Within HISS, O interstitial close to the Si(001)/SiO<sub>2</sub> interface (0.4 Å into Si from interface 1, 2 Si bonds at q = +2, 2 Si bonds at q = -2) (remark: one site in one model; shallow levels aren't counted; the defect moves or rebonds away from this site) is found to have a stable charge state throughout the Si band gap of 0.00 e.